Computed values

| Compound | Symmetry | Case | Functional | Remark | Defect formation enthalpy ΔH<sub>f</sub> [eV] |
|---|---|---|---|---|---|
| InAg<sub>6</sub>Sb | P4/mmm | neutral In<sub>i</sub> defect, relative to the pure elements, supercell of 32 atoms | r²SCAN+rVV10 | doubtful: it includes the strain energy of another functional's geometry | 1.85 |